Simulation summary

When ZrNbSi (space group P4/nmm, #129) is calculated with r2SCAN meta-GGA, the unscreened plasma energy of the conduction electrons is 4.24 eV, the lowest unscreened intraband plasma energy over electric-field directions is 2.97 eV, the lowest plasmon energy is 18.09 eV, the solar absorptance αs (opaque) is 43 %, the T_vis of a 10 nm film is 22 % and the bandwidth of hyperbolic dispersion is 0.00 eV.
When BaEuAu2 (space group Pmn21, #31) is calculated with r2SCAN meta-GGA, the mean atoms-in-molecules (AIM) charge on Ba is 1.19 e, the mean atoms-in-molecules (AIM) charge on Eu is 1.28 e and the mean atoms-in-molecules (AIM) charge on Au is -1.24 e.